First-principles data

1. rhodium metal (Rh) (Fm-3m, #225), (111) cleavage through a layer of substitutional Ca on Rh sites, 1 Ca per 4 primitive in-plane unit cells (planar density 4.0 × 10¹⁴ cm⁻²), electrically neutral cell, fracture plane between layers initially 2.19 Å apart: r2SCAN+rVV10 on r2SCAN geometries (remark: not checked against measurements; r2SCAN probably overstates the clean faces' magnetism) change in the work of rigid separation from the pure host value, per calcium atom -0.90 eV, rigid-block cohesive strength estimated at the separation of maximum traction in r2SCAN 31.0 GPa, relative change in peak traction compared with the pure crystal, estimated at the r2SCAN peak opening -16.3 %